DFT results

crystal, symmetry, case, functional, remark, result
amorphous GaZnO_x (Ga/Zn = 5/1), -, "Ga atom (bonded to 4 O; 3.81 Å from the defect) at an O vacancy with one H 2.0 Å away (charge -1; as H on metal; the missing O was bonded to 3 Ga; the metals nearest to the vacant site are Ga at 1.2 Å, Ga at 1.5 Å, Ga at 2.9 Å, Ga at 3.3 Å and Ga at 3.5 Å)", HSE06 on r2SCAN geometries, such values missed their lab check; a learned potential made the glass; metals trap two of the electrons; includes a lasting rearrangement of the glass, quadrupole coupling C_Q of ⁷¹Ga 12.8 MHz
MgZn3Se4, P-43m, "Ti on Mg's site, an ordered alloy", r²SCAN, -, Bader charge of the Ti atom (defect charge +2) 1.74 e; Bader charge of the Ti atom (defect charge +1) 1.61 e; Bader charge of the Ti atom (defect charge 0) 1.35 e